{"formula": "MgPtO3", "sg": "R3c, #161", "xc": "DFT (r2SCAN)", "E_f [eV/atom]": -1.61}
{"formula": "MgPdF4", "sg": "Cmmm, #65", "xc": "SevenNet-l3i5 (machine-learned potential)", "remark": "doubtful: it relaxed to a cell whose proportions differ from the given one's by over 8%", "E_f [eV/atom]": -2.31}